Simulation summary

With MACE-MPA-0+D3(BJ) (machine-learned potential), we obtain for CaRbCsH4 (space group Cmcm) a ΔH_f of -0.46 eV per atom.